Simulation summary

Crystal; Symmetry; System; Method; Remark; Conduction band minimum below the vacuum level [eV]; experimental value
NaLaS2; I41/amd; (110) surface, 6.1 Å film; DFT (PBE); -; 2.2; -
rutile HfO2; P42/mnm, tetragonal; (001) slab, 14.6 Å film; vdW-DF-C09; -; 1.9; HfO2 (phase not stated): electron affinity = 2.5 eV
Au2WS4; P-42m, tetragonal; 2D slab, 2 layers; HSE06@PBE; -; 3.9; -
MgZn2O3; P3m1, trigonal; (11-20) slab, 6.4 Å film; DFT (PBE); -; 3.8; -
CaCdBr4; C2/m, monoclinic; 2D slab, 2 layers; PBE+D3(BJ); -; 4.1; -
InGa4As4Sb; R3m; (11-20) surface, 4.1 Å film; HSEsol; -; 3.5; -
InAlAsSb; R3m, rhombohedral; (11-20) slab, 8.7 Å film; PBE+D3; -; 3.8; -
ZnSiN2; P3m1, trigonal; (11-20) slab, 6.1 Å film; DFT (PBEsol); -; 4.1; -
ferroelectric LiNbO3; R3c; (11-20) surface, 7.8 Å film; DFT (PBE); -; 4.1; LiNbO3 (R3c): electron affinity = 1.5 eV
β-MgCl2; P-3m1, trigonal; 2D slab, 3 layers; rev-vdW-DF2; -; 2.6; -
Janus SnSSe; P3m1; sheet, 3 layers; PBE+D3(BJ); doubtful; 5.7; -
InSb; -; (110) thin film, about 9 Å thick; HSE06@PBE; -; 3.6; -